compound & system & functional & direction-averaged linear strain of the lattice at zero stress [%] & linear lattice strain per unit dopant concentration [Å³] \\
\hline
heavily doped GaAs (F-43m) with 1.56% substitution of Ga by Zn ([Zn] = 3.4×10²⁰ cm⁻³) & periodic dopants in charge state q = 0, undoped lattice parameters from r2SCAN & r²SCAN & -0.019 & -0.55 \\